{"formula": "In1 P1", "sg": "F-43m", "case": "periodically ordered alloy containing 1 Al_In per 8 In lattice sites, F-43m In7AlP8 cell, zero net charge, [111] tensile loading, transverse and shear stresses relaxed", "xc": "r2SCAN", "interatomic distance of the most elongated Al-P neighbor pair at 0% strain in tension [angstrom]": 2.419, "interatomic distance of the most elongated Al-P neighbor pair at 1% strain in tension [angstrom]": 2.434, "interatomic distance of the most elongated Al-P neighbor pair at 2.5% strain in tension [angstrom]": 2.458, "interatomic distance of the most elongated Al-P neighbor pair at 5% strain in tension [angstrom]": 2.503, "interatomic distance of the most elongated Al-P neighbor pair at 7.5% strain in tension [angstrom]": 2.559, "interatomic distance of the most elongated Al-P neighbor pair at 10% strain in tension [angstrom]": 2.625}